DFT results

SiOCH model surface of methylated a-SiO2 (2.8 Si-CH3/nm², 1.4 OH/nm²), reaction OH* + OctPO3H2 → C8H18O3P* + H2O (OctPO3H2 = octylphosphonic acid), in-plane cell area 2.90 nm², pressure of the gas 10 Pa / transition-state theory on HSE06-D3(BJ)//r²SCAN+rVV10 (remark: r2SCAN+rVV10 missed its lab check on sticking probabilities; one patch of a glass that a learned potential made; the slab may have a lower form) / log10 of the net rate per site in s⁻¹, ignoring competing reactions (150 °C): 1.2 / log10 of the net rate per site in s⁻¹, ignoring competing reactions (250 °C): 1.2 / log10 of the net rate per site in s⁻¹, ignoring competing reactions (350 °C): 0.2 / log10 of the net rate per site in s⁻¹, ignoring competing reactions (450 °C): -0.5
bare TiN(100), reaction [Cl]* + Ru(EtCp)2 → EtCp* + [Cl]Ru(EtCp) (Ru(EtCp)2 = bis(ethylcyclopentadienyl)ruthenium) at a full inhibitor layer of dichlorodimethylsilane (bound by SiMe2Cl2 → SiC2H6Cl* + Cl*; 1.7 per nm²), 1.78 nm² cell, gas at 10 Pa / transition-state theory on optB88-vdW//r²SCAN+rVV10 (remark: not checked against measurements; no saddle was found; the products lie above the transition state; with estimated vibrations) / log10 of the net rate per site in s⁻¹, ignoring competing reactions (150 °C): -31.7 / log10 of the net rate per site in s⁻¹, ignoring competing reactions (250 °C): -25.1 / log10 of the net rate per site in s⁻¹, ignoring competing reactions (350 °C): -20.7
a-Al2O3 with a surface OH coverage of 7.2 per nm², reaction O-H* + MoO2Cl2 → O-MoO2Cl* + HCl at a full inhibitor layer of phenol (bound by phenol + OH* → C6H5O* + H2O; 3.6 per nm²), in-plane cell area 1.11 nm², pressure of the gas 10 Pa / transition-state theory on r²SCAN+rVV10 (remark: not checked against measurements; an unconfirmed saddle; one patch of a glass that a learned potential made; the separated products may be too high; the slab has a lower form; with estimated vibrations) / log10 of the net rate per site in s⁻¹, ignoring competing reactions (250 °C): -4.0 / log10 of the net rate per site in s⁻¹, ignoring competing reactions (400 °C): -3.4 / log10 of the net rate per site in s⁻¹, ignoring competing reactions (550 °C): -2.9
amorphous HfO2 with 6.7 OH per nm², reaction O-H* + HfCp(NMe2)3 → O-Hf(C5H5)(NMe2)2* + HNMe2 (HfCp(NMe2)3 = (cyclopentadienyl)tris(dimethylamido)hafnium) at a full inhibitor layer of acetylacetone (enol) (bound by Hacac + OH* → C5H7O2* + H2O; 3.3 per nm²), less one molecule per cell,, 1.19 nm² cell, gas at 10 Pa / transition-state theory on HSE06-D3(BJ)//r²SCAN+rVV10 (remark: not checked against measurements; a surface atom is drawn up, over an unknown barrier; an unconfirmed saddle; one patch of a glass that a learned potential made; with estimated vibrations) / log10 of the net rate per site in s⁻¹, ignoring competing reactions (150 °C): -14.6 / log10 of the net rate per site in s⁻¹, ignoring competing reactions (250 °C): -12.7 / log10 of the net rate per site in s⁻¹, ignoring competing reactions (350 °C): -11.4
amorphous Si3N4 with 4.3 NH2 and 4.3 NH per nm², reaction N-H* + Ru(tmm)(CO)3 → N-Ru(CO)3(tmm·H)* (Ru(tmm)(CO)3 = tricarbonyl(trimethylenemethane)ruthenium) at a full inhibitor layer of dichlorodimethylsilane (bound by SiMe2Cl2 + H* → SiC2H6Cl* + HCl; 2.6 per nm²), 1.16 nm² cell, gas at 10 Pa / transition-state theory on HSE06-D3(BJ)//r²SCAN+rVV10 (remark: not checked against measurements; from a constrained structure, not a true saddle; its edge-sharing tetrahedra may be unusually reactive; one patch of a glass that a learned potential made; the product can fall back, so it assumes a further step that takes 1 s; the slab has a lower form; with estimated vibrations) / log10 of the net rate per site in s⁻¹, ignoring competing reactions (150 °C): -39.0 / log10 of the net rate per site in s⁻¹, ignoring competing reactions (250 °C): -34.1 / log10 of the net rate per site in s⁻¹, ignoring competing reactions (350 °C): -30.8
Ru(0001) (clean surface), reaction Ru(EtCp)(dmpd) → C14H19Ru* + H* (by C-H scission; Ru(EtCp)(dmpd) = (2,4-dimethylpentadienyl)(ethylcyclopentadienyl)ruthenium) at a full inhibitor layer of butanethiol (bound by BuSH → C4H9S* + ½ H2; 5.7 per nm²), in-plane cell area 1.57 nm², pressure of the gas 10 Pa / transition-state theory on optB88-vdW//r²SCAN+rVV10 (remark: not checked against measurements; a surface atom is drawn up, over an unknown barrier; from a constrained structure, not a true saddle; the final products' energy is unknown; with estimated vibrations) / log10 of the net rate per site in s⁻¹, ignoring competing reactions (150 °C): -53.0 / log10 of the net rate per site in s⁻¹, ignoring competing reactions (250 °C): -43.1 / log10 of the net rate per site in s⁻¹, ignoring competing reactions (350 °C): -36.3
W(110) (clean surface), reaction CF3C2H4SH → C3H4F3S* + H* (by C-H scission), in-plane cell area 1.13 nm², pressure of the gas 10 Pa / transition-state theory on rev-vdW-DF2//r²SCAN+rVV10 (remark: this method missed its lab check on sticking probabilities; with estimated vibrations) / log10 of the net rate per site in s⁻¹, ignoring competing reactions (150 °C): 4.3 / log10 of the net rate per site in s⁻¹, ignoring competing reactions (250 °C): 4.3 / log10 of the net rate per site in s⁻¹, ignoring competing reactions (350 °C): 4.3 / log10 of the net rate per site in s⁻¹, ignoring competing reactions (450 °C): 4.2
Si(100)-(2×1), with one H on each dimer atom, carrying the product of MoO2Br2 → MoOBr2(H)* + O* (with what it took from the surface in brackets), reaction MoHOBr2* + H2 → MoH2Br2(OH)*, in-plane cell area 1.18 nm², pressure of the gas 10 Pa / transition-state theory on optB88-vdW//r²SCAN+rVV10 (remark: not checked against measurements; a higher saddle may lie on the way; the product can fall back, so it assumes a further step that takes 1 s; with estimated vibrations) / log10 of the net rate per site in s⁻¹, ignoring competing reactions (150 °C): -20.0 / log10 of the net rate per site in s⁻¹, ignoring competing reactions (250 °C): -18.4 / log10 of the net rate per site in s⁻¹, ignoring competing reactions (350 °C): -17.3 / log10 of the net rate per site in s⁻¹, ignoring competing reactions (450 °C): -16.5
Si0.5Ge0.5(100)-(2×1), with one H on each dimer atom, reaction SiH3Me → SiH2Me* + H* (opening one of the surface's Si-Ge bonds; SiH3Me = methylsilane), 1.22 nm² cell, gas at 10 Pa / transition-state theory on r²SCAN+rVV10 (remark: this method missed its lab check on sticking probabilities; one random arrangement of the alloy; with estimated vibrations) / log10 of the net rate per site in s⁻¹, ignoring competing reactions (150 °C): -19.2 / log10 of the net rate per site in s⁻¹, ignoring competing reactions (250 °C): -15.1 / log10 of the net rate per site in s⁻¹, ignoring competing reactions (350 °C): -12.3 / log10 of the net rate per site in s⁻¹, ignoring competing reactions (450 °C): -10.3
Cu(111) (clean surface), reaction Hf(MeCp)2Me(OMe) → Hf(MeCp)2(OMe)* + Me* (Hf(MeCp)2Me(OMe) = methoxo(methyl)bis(methylcyclopentadienyl)hafnium) at a full inhibitor layer of pyridine (bound by pyridine → C5H4N* + ½ H2; 4.7 per nm²), less one molecule per cell,, in-plane cell area 1.48 nm², pressure of the gas 10 Pa / transition-state theory on rev-vdW-DF2//r²SCAN+rVV10 (remark: not checked against measurements; a product has no bond to the surface, and might desorb; no saddle was found; the product can fall back, so it assumes a further step that takes 1 s; the products lie above the transition state; with estimated vibrations) / log10 of the net rate per site in s⁻¹, ignoring competing reactions (150 °C): -22.3 / log10 of the net rate per site in s⁻¹, ignoring competing reactions (250 °C): -20.9 / log10 of the net rate per site in s⁻¹, ignoring competing reactions (350 °C): -20.0
Mo(110) (clean surface), reaction C6H13* + H2 → C6H14 + H* at a full inhibitor layer of hexanethiol (bound by HexSH → C6H13* + S* + ½ H2; 2.6 per nm²), in-plane cell area 1.54 nm², pressure of the gas 10 Pa / transition-state theory on r²SCAN+rVV10 (remark: this method missed its lab check on layers' densities and losses; the loss may only thin the layer) / log10 of the net rate per site in s⁻¹, ignoring competing reactions (150 °C): -0.7 / log10 of the net rate per site in s⁻¹, ignoring competing reactions (250 °C): 1.3 / log10 of the net rate per site in s⁻¹, ignoring competing reactions (350 °C): 1.6 / log10 of the net rate per site in s⁻¹, ignoring competing reactions (450 °C): 1.8
Cu2O(100) with a bridging OH density of 5.6 nm⁻², as a model of the native oxide on Cu, reaction Ru(tmm)(CO)3 → Ru(tmm)(CO)2* + CO (Ru(tmm)(CO)3 = tricarbonyl(trimethylenemethane)ruthenium) at a full inhibitor layer of ethanol (bound by EtOH + OH* → C2H5O* + H2O; 5.6 per nm²), less one molecule per cell,, in-plane cell area 1.43 nm², pressure of the gas 10 Pa / transition-state theory on rev-vdW-DF2//r²SCAN+rVV10 (remark: not checked against measurements; with estimated vibrations) / log10 of the net rate per site in s⁻¹, ignoring competing reactions (150 °C): -26.8 / log10 of the net rate per site in s⁻¹, ignoring competing reactions (250 °C): -21.9 / log10 of the net rate per site in s⁻¹, ignoring competing reactions (350 °C): -18.6
Co(0001) (clean surface), reaction BuPO3H2 → O2P(OH)Bu* + H* (by O-H scission; BuPO3H2 = butylphosphonic acid), in-plane cell area 1.47 nm², pressure of the gas 10 Pa / transition-state theory on optB88-vdW//r²SCAN+rVV10 (remark: r2SCAN+rVV10 missed its lab check on sticking probabilities; assumes that the H is carried off) / log10 of the net rate per site in s⁻¹, ignoring competing reactions (150 °C): 4.3 / log10 of the net rate per site in s⁻¹, ignoring competing reactions (250 °C): 4.3 / log10 of the net rate per site in s⁻¹, ignoring competing reactions (350 °C): 4.3 / log10 of the net rate per site in s⁻¹, ignoring competing reactions (450 °C): 4.2